DFT results

HSE06 at r2SCAN's lattice run on cubic GaAs, O–N defect pair (OAs–NAs), charge +1, Cs symmetry, local vibrational mode: the 2nd highest of 6 finished: harmonic frequency calculated in the 64-atom host supercell with one k-point = 445 cm^-1
DFT-PBEsol run on bare ruthenium (0001) substrate, band of the wag of H bonded to Ru and Si (2 modes per cell) at the reacting site after the step SiH3(NiPr2) → SiH3* + NiPr2*, in-plane cell area of 1.0 nm² (remark: such values missed their lab check in r2SCAN+rVV10; the product may have lower forms) finished: harmonic vibrational frequency (intensity-weighted average) = 444 cm^-1
rev-vdW-DF2 run on β-Si3N4(10-10) with 4.5 NH2 and 4.5 NH per nm², band of the bend of NH bonded to Hf and Si (one mode per cell) at the reacting site after the step N-H* + HfCl4 → N-HfCl3* + HCl, 1.3 nm² cell (remark: such values missed their lab check in r2SCAN+rVV10; the product may have lower forms) finished: harmonic frequency = 997 cm^-1
DFT-PBEsol run on hydroxyl-terminated monoclinic HfO2(-111) with 2.3 terminal and 2.3 bridged OH per nm², band of the torsion of OH bonded to Hf (mixed with the Hf-O stretch of OH bonded to Hf; one mode per cell) at the reacting site before the step O-H* + AlMe3 → O-AlMe2* + CH4, in-plane cell area of 1.3 nm² (remark: such values missed their lab check in r2SCAN+rVV10) finished: harmonic frequency = 537 cm^-1
rev-vdW-DF2 run on bare Mo(110), band of the antisymmetric C-H stretch of CH3 bonded to three Mo (one mode per cell) at the reacting site after the step GaMe3 → GaMe2* + Me*, 1.1 nm² cell (remark: such values missed their lab check in r2SCAN+rVV10; the product may have lower forms) finished: harmonic frequency = 2665 cm^-1
DFT-PBEsol run on hydroxylated α-cristobalite SiO2(101) (single silanols, 4.9 OH/nm²), band of the O-H stretch of hydrogen-bonded OH bonded to Si (the higher in wavenumber of 2 such; one mode per cell) at the reacting site after the step O-SiMe3* + SiH(NMe2)3 → O-SiH(NMe2)2* + SiMe3(NMe2) (earlier: SiMe3(NMe2) binds at O-H and loses NMe2 as HNMe2), in-plane cell area of 1.6 nm² (remark: such values missed their lab check in r2SCAN+rVV10; the product may have lower forms) finished: harmonic frequency = 3221 cm^-1
PBEsol at r2SCAN's lattice run on cubic diamond (C), C–Al defect pair (C_i–Al_C), charge -2, Cs symmetry, local vibrational mode: the 2nd highest of 5 found about its light atoms (remark: the defect has a further local mode, which wasn't calculated) finished: harmonic vibrational frequency = 1596 cm^-1
DFT-PBEsol run on H/Si(110) (H-capped everywhere but the reacting site), band of the Si-N stretch of NH2 bonded to Si (one mode per cell) at the reacting site after the step NH3(g) → NH2* + H* (at two bonded surface atoms (bare Si and bare Si)), in-plane cell area of 1.3 nm² (remark: the product may have lower forms) finished: harmonic frequency = 807 cm^-1
DFT (r2SCAN) run on 4H-SiC, complex formed by Si-site vanadium and Si-site Mg, 4H polytype, charge 0, Cs symmetry, local vibrational mode: the 3rd highest of 3, mostly of atoms other than the defect's Mg, in a phonon gap (remark: its lab check passed, but had no case like this; a nearby empty level may soften the modes too much) finished: harmonic vibrational frequency = 653 cm^-1, harmonic frequency calculated in the 96-atom host supercell with one k-point = 659 cm^-1, harmonic frequency with ²⁶Mg replacing ²⁴Mg at the defect's Mg site = 652 cm^-1
HSE06 at r2SCAN's lattice run on hexagonal GeO2, Y–Si defect pair (YGe–SiGe), charge -1, C1 symmetry, local vibrational mode: the 3rd highest of 7, in a phonon gap (remark: its lab check passed, but had no case like this; the structure may be metastable in r2SCAN) finished: harmonic vibrational frequency = 668 cm^-1
RPBE run on diamond-cubic Ge [Fd-3m, no. 227], P–B defect pair (PGe–BGe), at the measured lattice, charge 0, C3v symmetry, local vibrational mode: the 3rd highest of 4, 2-fold degenerate finished: harmonic frequency calculated in the 64-atom host supercell with one k-point = 331 cm^-1
r2SCAN+rVV10 run on hydroxylated (0001) surface of α-Al2O3 at a bridging OH coverage of 15.3 nm⁻², band of the skeletal bend at C bonded to O and Ru (mixed with the skeletal bend at Ru bonded to six C and O; the lower in wavenumber of 2 such; one mode per cell) at the reacting site after the step Ru(chd)(CO)3 → Ru(chd)(CO)2* + CO (chd = 1,3-cyclohexadiene), in-plane cell area of 1.4 nm² (remark: such values missed their lab check in r2SCAN+rVV10; the product may have lower forms; less sure, as it couples to atoms that were held) finished: harmonic frequency = 439 cm^-1
DFT-PBEsol run on hydroxylated monoclinic ZrO2(-111), with 4.5 bridging OH per nm², band of the bend of OH bonded to two Zr (the higher in wavenumber of 2 such; one mode per cell) at the reacting site before the step O-HfCl3* + H2O → O-HfCl2(OH)* + HCl (earlier: HfCl4 binds at O-H and loses Cl as HCl), 1.3 nm² cell (remark: such values missed their lab check in r2SCAN+rVV10) finished: harmonic frequency = 808 cm^-1
PBEsol at r2SCAN's lattice run on cubic Y2O3 [Ia-3, no. 206], H–vacancy defect pair (H_i–V_Y), charge -2, C1 symmetry, local vibrational mode: the 2nd highest of 3 found about its light atoms, a bend or wag of H across its bond to O finished: harmonic vibrational frequency = 818 cm^-1
r2SCAN+rVV10 run on TiN(111), with a full layer of NH in the places of the next N, band of the antisymmetric Ti-N stretch of NH bonded to three Ti (mixed with the antisymmetric Ti-N stretch of N bonded to Mo and three Ti; 13 modes per cell) at the reacting site after the step N-H* + MoO2Cl2 → N-MoO2Cl* + HCl, 0.9 nm² cell (remark: such values missed their lab check in r2SCAN+rVV10; an idealized termination; the product may have lower forms; less sure, as it couples to atoms that were held) finished: harmonic vibrational frequency (intensity-weighted average) = 445 cm^-1, harmonic wavenumber ν̃ of the deuterated analogue (D instead of H) = 435 cm^-1
r2SCAN+rVV10 run on hexagonal La2O3(0001) hydroxylated to 10.0 OH groups per nm², band of the bend of OH bonded to three La (mixed with the antisymmetric La-O stretch of OH bonded to three La; the 6th highest in wavenumber of 6 such; 6 modes per cell), in-plane cell area of 1.2 nm² (remark: such values missed their lab check in r2SCAN+rVV10; one of several forms of this termination) finished: harmonic vibrational frequency (intensity-weighted average) = 405 cm^-1, harmonic wavenumber ν̃ of the deuterated analogue (D instead of H) = 319 cm^-1
r2SCAN+rVV10 run on OH-terminated amorphous InGaZnO4 (6.9 OH nm⁻²), loss peak (mostly the O-H stretch of OH bonded to Ga) in the infrared difference spectrum (after less before, reacting groups only, field normal to the surface, 20 cm-1 line width) of the step O-H* + WF6 → O-WF5* + HF, in-plane cell area of 1.2 nm² (remark: such values missed their lab check in r2SCAN+rVV10; one small patch, and a learned potential made the glass; the product may have lower forms) finished: harmonic frequency = 3814 cm^-1
HSE06 at r2SCAN's lattice run on wurtzite ZnO [P63mc], Ag on Zn's site next to Si on Zn's site, charge +1, C1 symmetry, local vibrational mode: the highest of 5, mainly a stretch of O-Si (remark: its lab check passed, but had no case like this) finished: harmonic vibrational frequency = 920 cm^-1
DFT-PBEsol run on bare aluminum (111) substrate, band of the Al-Mo stretch of Mo bonded to four Al and four Cl (mixed with the motion of the slab's own bonds; Al-Cl stretch of Cl bonded to Al and Mo; one mode per cell) at the reacting site after the step MoCl5 → MoCl4* + Cl*, in-plane cell area of 1.1 nm² (remark: such values missed their lab check in r2SCAN+rVV10; the product may have lower forms) finished: harmonic frequency = 342 cm^-1
DFT-PBEsol run on Ir(111), with a quarter layer of O in fcc hollows (2×2), band of the symmetric C-H stretch of CH2 bonded to C and Ir (one mode per cell) at the reacting site after the step Ru(EtCp)2 → C14H17Ru* + H* (Ru(EtCp)2 dissociates at a C-H bond of an ethyl's CH3), 1.0 nm² cell (remark: such values missed their lab check in r2SCAN+rVV10; the product may have lower forms) finished: harmonic frequency = 2935 cm^-1
HSE06 at r2SCAN's lattice run on CuAu-type InGaAs2, vacancy–Si defect pair (VAs–SiGa), In and Ga in alternate (001) planes (the real alloy is mostly random), charge 0, Cs symmetry, local vibrational mode: the 3rd highest of 3 (remark: may lie within the host's longitudinal optical band) finished: harmonic frequency calculated in the 64-atom host supercell with one k-point = 286 cm^-1
DFT (r2SCAN) run on wurtzite GaN [P63mc, no. 186], Si–Mn defect pair (SiGa–MnGa), charge +1, Cs symmetry, local vibrational mode: the 5th highest of 8, mostly of atoms other than the defect's Si, in a phonon gap (remark: its lab check passed, but had no case like this) finished: harmonic vibrational frequency = 471 cm^-1, harmonic frequency with the defect's ²⁸Si replaced by ³⁰Si = 470 cm^-1, harmonic wavenumber after ¹⁴N → ¹⁵N isotope substitution at an N site 1.75 Å from the defect Si atom = 463 cm^-1